Calculated properties

[LDA on r2SCAN+rVV10 geometries] a free-standing (001) film of 6 cation layers cut from polar orthorhombic (Pca21) ZrO2, polar axis c, 1×2 cell, with 2 × (OH⁻ added on the positive face and H⁺ added on the negative face), doped with 2 Lu for Zr and 1 O vacancy per 53 Å² cell, dopants in the outermost cation layer at the polarization's positive face (remark: not checked against measurements; sensitive to the arrangement of H): vacuum-level offset of the doped film minus that of the undoped film (positively polarized surface relative to negatively polarized surface) = 0.51 eV
[PBEsol on r2SCAN+rVV10 geometries] free-standing Hf₀.₅Zr₀.₅O₂ slab (parent phase: polar orthorhombic Pca21, orientation: (100), cation layers: 6), polar axis c, Hf and Zr in alternate planes, 1×2 cell, bare, doped with 1 Ca for Hf and 1 O vacancy per 51 Å² cell, dopants in the middle layers (remark: not checked against measurements; the doped film is only metastable; includes a rearrangement of a face; its sign can depend on which middle layer the dopants took): change in vacuum level difference upon doping (initially higher-E_vac face minus initially lower-E_vac face) = -0.20 eV
[PBEsol on r2SCAN+rVV10 geometries] a free-standing (111) film of 6 cation layers cut from polar orthorhombic (Pca21) HfO2, polar axis c, with 1 × (OH⁻ added on the positive face and H⁺ added on the negative face), doped with 1 Ti for Hf per 45 Å² cell, dopants in the outermost cation layer at the polarization's negative face (remark: not checked against measurements; sensitive to the arrangement of H): vacuum-level offset of the doped film minus that of the undoped film (positively polarized surface relative to negatively polarized surface) = -0.10 eV
[PBEsol on r2SCAN+rVV10 geometries] free-standing Hf₀.₅Zr₀.₅O₂ slab (parent phase: polar orthorhombic Pca21, orientation: (111), cation layers: 6), polar axis c, Hf and Zr in alternate planes, 1×2 cell, with 2 × (OH⁻ added on the positive face and H⁺ added on the negative face), doped with 2 Y for Hf and 1 O vacancy per 91 Å² cell, dopants in the outermost cation layer at the polarization's positive face (remark: not checked against measurements; includes a lasting rearrangement of the host; sensitive to the arrangement of H): vacuum-level offset of the doped film minus that of the undoped film (positively polarized surface relative to negatively polarized surface) = -0.23 eV
[LDA on r2SCAN+rVV10 geometries] free-standing wurtzite (P6_3mc) AlN(0001) slab with 7 cation layers, 2×2 cell, with 3 × (OH⁻ added on the positive face and H⁺ added on the negative face), doped with 1 Sc for Al per 33 Å² cell, dopants in the outermost cation layer at the polarization's positive face (remark: not checked against measurements; includes a lasting rearrangement of the host; sensitive to the arrangement of H): vacuum-level offset of the doped film minus that of the undoped film (positively polarized surface relative to negatively polarized surface) = 0.07 eV
[LDA on r2SCAN+rVV10 geometries] free-standing Hf₀.₅Zr₀.₅O₂ slab (parent phase: polar orthorhombic Pca21, orientation: (111), cation layers: 6), polar axis c, Hf and Zr in alternate planes, with 1 × (OH⁻ added on the positive face and H⁺ added on the negative face), doped with 2 Gd for Hf and 1 O vacancy per 45 Å² cell, dopants in the outermost cation layer at the polarization's positive face (remark: not checked against measurements; includes a lasting rearrangement of the host; sensitive to the arrangement of H): vacuum-level offset of the doped film minus that of the undoped film (positively polarized surface relative to negatively polarized surface) = -0.90 eV
[r2SCAN+rVV10] a free-standing (0001) film of 7 cation layers cut from wurtzite (P63mc) ZnO, 2×2 cell, with 2 × (OH⁻ added on the positive face and H⁺ added on the negative face), doped with 1 In for Zn and 1 N for O per 36 Å² cell, dopants in the outermost cation layer at the polarization's positive face (remark: not checked against measurements; sensitive to the arrangement of H): vacuum-level offset of the doped film minus that of the undoped film (positively polarized surface relative to negatively polarized surface) = 1.36 eV
[r2SCAN on r2SCAN+rVV10 geometries] free-standing Hf₀.₅Zr₀.₅O₂ slab (parent phase: polar orthorhombic Pca21, orientation: (001), cation layers: 6), polar axis c, Hf and Zr in alternate planes, 1×2 cell, with 2 × (OH⁻ added on the positive face and H⁺ added on the negative face), doped with 1 Ce for Hf per 53 Å² cell, dopants in the middle layers (remark: not checked against measurements; sensitive to the arrangement of H; its sign can depend on which middle layer the dopants took): vacuum-level offset of the doped film minus that of the undoped film (positively polarized surface relative to negatively polarized surface) = 0.14 eV